DFT results

Compound, Space group, System, Method, Remark, Result
cluster of 5 Ta atoms on Cu(111), -, "lowest-energy structure found, unreacted with the surface", RPBE, the same calculation in r2SCAN+rVV10 missed its lab check; rests on an intact structure that is metastable against reacting with the surface, energy to split into supported clusters of 3 and 2 atoms 3.45 eV
ZnO (P63mc) with Zr on 6.25% of the Zn sites (2.6×10²¹ cm⁻³), -, "periodic array of neutral dopants, at the undoped r2SCAN lattice, no spin-orbit coupling", LAK on r2SCAN geometries, the same calculation in HSE06 missed its lab check, "c-axis optical effective mass of the undoped host at the same electron density in the rigid-band approximation 0.669 mₑ; conductivity effective mass perpendicular to c (pristine host, rigid-band model, same electron density) 0.711 mₑ"
α-quartz SiO2, P3221, "Ga on Si's site next to N on O's site, charge 0, spin 1, about C1 symmetry, nucleus: O with 2 Si at 1.59 to 1.63 Å, 2.7 Å from the atom with the most spin", HSE06, -, ¹⁷O isotropic hyperfine coupling constant -3.03 MHz; b(¹⁷O) in A∥ = a + 2b -1.13 MHz; ¹⁷O CQ -5.10 MHz; EFG asymmetry parameter η 0.32; Voronoi spin population of the atom 0.014 electrons; s-orbital spin population in the atom's PAW sphere 0.001 electrons
gaseous WCl5(OEt)⁺, -, "doublet, cation of: pentachloro(ethoxo)tungsten", ωB97X-D3(BJ), the ion is at best metastable, zero point energy (ZPE) 2.135 eV
reaction cyclo[CCCHCHCH]* → CCHCHCHC* on Al/Ni-terminated NiAl(110), -, -, harmonic transition-state theory on optB88-vdW//rev-vdW-DF2, the same calculation in rev-vdW-DF2 missed its lab check on barriers, "log10(k1/s⁻¹), forward step, T = 200 °C 6.0; log10(k1/s⁻¹), forward step, T = 300 °C 7.3; log10(k1/s⁻¹), forward step, T = 400 °C 8.1; 300 °C reverse rate constant, log10(k/s⁻¹) 6.5"
amorphous InGaZnO4, -, "Ga atom (neighbours O at 1.81, 1.84, 1.85 and 1.90 Å; nearest metal Zn at 3.05 Å; 3.14 Å from the defect) at interstitial H (charge 0; as H on metal; nearest metals Zn at 1.7 Å, In at 2.2 Å, Ga at 2.7 Å, Ga at 3.1 Å and Ga at 3.2 Å)", r²SCAN, a learned potential made the glass; the structure isn't a minimum in HSE06; this form is never the stable one in HSE06, s-orbital spin population in the atom's PAW sphere -0.002 electrons; p-orbital spin population in the atom's PAW sphere -0.003 electrons; l = 2 spin population in the atom's PAW augmentation sphere 0.002 electrons
an O vacancy near the interface of amorphous HfO2 on amorphous InGa3Zn2O8, -, "0.7 Å into the amorphous InGa3Zn2O8 from interface 1, at a site bonded to 1 Ga + 1 Hf + 1 Zn", HSE06, one site in one model; one charge is only metastable; the glass itself may hold the carrier; a nearby site is lower; a lower state of another sort isn't counted; not converged with the cell's size; a lower structure may be missing; this method missed its lab check, "+2/0 trap level above the valence band edge of amorphous InGa3Zn2O8 3.06 eV; Ec − E(+2/0), amorphous InGa3Zn2O8 -0.20 eV; +2/0 trap level above the valence band edge of amorphous HfO2 2.52 eV; Ec − E(+2/0), amorphous HfO2 3.04 eV"
polar orthorhombic (Pca21) HfO2 with Sc on 12.5% of the cation sites and compensating vacancies on 3.12% of the O sites, -, "σ = 0, Hf28Sc4O62 SQS (one configuration), homogeneous P reversal through P4_2/nmc", PBEsol, the same calculation in r2SCAN+rVV10 missed its lab check; real films switch at far lower fields, "intrinsic Ec from the steepest slope of the path (forward) 13.5 MV/cm; theoretical intrinsic coercivity from the steepest slope of the polarization-reversal path, backward 8.6 MV/cm"
gaseous MoO2Cl(OiPr), -, name: chloro(isopropoxo)dioxomolybdenum, binary-encounter-Bethe (BEB) theory on Hartree-Fock orbitals with an ωB97M-V threshold, not checked against measurements; Hartree-Fock's electronic state may differ from DFT's, electron-impact ionisation rate coefficient for Maxwellian electrons at kT = 2 eV 1.3e-16 m³/s; electron-impact ionisation rate coefficient for Maxwellian electrons at kT = 3 eV 1.6e-15 m³/s; electron-impact ionisation rate coefficient for Maxwellian electrons at kT = 5 eV 1.4e-14 m³/s; electron-impact ionisation rate coefficient for Maxwellian electrons at kT = 10 eV 9.4e-14 m³/s
"amorphous Si2N2O surface model with NH2, OH and NH groups at respective areal densities of 1.7, 3.4 and 3.4 nm⁻²", -, "reaction N-H* + AsH3 → N-AsH2* + H2, supercell area of 1.18 nm²", r2SCAN+rVV10, one patch of a glass that a learned potential made; the slab has a lower form, H-H separation at the saddle point (bond formed in the reaction) 1.94 Å; dTS(As–N) of the bond formed in the reaction 2.07 Å; N–H separation at the saddle point for the bond that breaks 1.03 Å; As–H separation at the saddle point for the bond that breaks 1.96 Å; lower bound on the imaginary frequency along the reaction coordinate at the transition state 91 cm⁻¹
bare anatase TiO2(101), -, "ordered monolayer of the carboxylic acid C19H38O2 (R-COOH → RCOO* + H*, R = octadecyl, H* on a surface anion), 5.17 molecules per nm², 2 per cell", optB88-vdW on rev-vdW-DF2 geometries, not checked against measurements, "per-molecule reaction energy ΔEr (from the uncoated surface and gaseous reactant, ΔEr < 0 favorable) -3.40 eV"
"NH3(ad) + O(ad) → NH2(ad) + OH(ad) on RhSi(011) (MnP prototype, Si termination, b < a < c)", -, -, RPBE//rev-vdW-DF2, not checked against measurements, energy of reaction with all species adsorbed separately -1.22 eV